CoGa/O-terminated diamond(001) Schottky contact by r²SCAN with HSE06 band edges (remark: this method failed its lab check) → electron barrier 3.55 eV, hole barrier 1.75 eV
amorphous boron oxide–InAlAs2 interface by r²SCAN with hybrid band edges (remark: a learned potential made the glass; this method failed its lab check) → electron barrier 4.237 eV, hole barrier 4.786 eV